Formula & Theory & Result \\
\hline
metathesis reaction InF3 + SiCl(CH3)3 → InClF2 + SiF(CH3)3 in the gas phase & ωB97X-D3(BJ) & newly formed In–Cl bond distance in product 1 2.27 Å; MBO of the newly formed In–Cl bond in product 1 1.09; charge on In in the first product from Hirshfeld population analysis 0.87 e; Si–F internuclear separation for the new bond in the second-listed product 1.62 Å; Mayer's bond order for the new silicon-fluorine bond in the second-listed product 1.07; Si Hirshfeld charge (product 2) 0.45 e \\
the gas-phase ligand exchange InCl3 + GeH4 → InHCl2 + GeH3Cl & ωB97X-D3(BJ) & bond length r(In–Cl) (reactant 1, reacting bond) 2.28 Å; In–Cl Mayer bond order in the first reactant (reacting bond) 1.06; q(In) (Hirshfeld, reactant 1) 0.67 e; internuclear distance of the reacting Ge–H bond in the second reactant 1.53 Å; Ge-H Mayer BO (reacting bond, reactant 2) 0.96; Ge Hirshfeld charge (reactant 2) 0.24 e \\